AlGaMgO4 in Imma; HISS; calculated smallest valence-to-conduction band gap at the same k-point: 6.444 eV
AgCuIn4 in P4/mmm; DFT-HSE06; electronic DOS in a window of about ±0.4 eV centered on the Fermi energy: 0.318 states/eV per atom
MoAs2 (molybdenum diarsenide) in C2/m, (001)-plane biaxial strain: +1.6%; DFT-PBEsol (remark: without LO-TO splitting); top zone-centre optical mode: 293 cm-1
As4Ca2CsRb3Sr2 in Fmm2, P = 1 GPa; DFT-PBEsol; calculated bandgap: 1.18 eV
GeSiTa10 in C2/m; PET-OMat-S (machine-learned potential) (remark: doubtful); enthalpy of mixing ΔH_mix from the Cmmm end members Ta5Ge and Ta5Si: 0.970 meV/atom
Ag4AuZr in P6/mmm; DFT-r2SCAN; atomic volume: 18.2 Å^3/atom
AuGaSe2 in P-4m2, lattice fixed to that of AgGaSe2; SevenNet-l3i5 (machine-learned potential) (remark: without LO-TO splitting); top zone-centre optical mode: 198 cm-1
CoCu8 in I4/mmm; DFT (LDA); electronic DOS in a window of about ±0.2 eV centered on the Fermi energy: 0.730 states/eV per atom; electron spin polarization in an energy window around E_F: -53.54 %; highest spin magnetic moment among all atomic sites: 0.959 Bohr magnetons
AlAs6Ga4Y in P3m1; DFT-PBEsol; atomic volume: 24.2 Å^3/atom
Ca2O4Pd in Cmmm; DFT-PBEsol (remark: doubtful); harmonic mean of the directional hole effective masses: 1.582 m0
Cd4MgSe5 in I-4m2; DFT-PBEsol; harmonic mean of the directional hole effective masses: 0.223 m0; VRH shear modulus G: 15.30 GPa; aggregate Young's modulus Y (VRH): 41.72 GPa; single-crystal elastic constant C11: 76.72 GPa; single-crystal elastic constant C12: 31.96 GPa
F3K3MoO3 in R3; MACE-MPA-0 (machine-learned potential); VRH shear modulus G: 13.76 GPa; aggregate Young's modulus Y (VRH): 34.74 GPa; single-crystal elastic constant C11: 48.16 GPa; single-crystal elastic constant C12: 19.78 GPa; single-crystal elastic constant C13: 14.23 GPa; single-crystal elastic constant C33: 32.45 GPa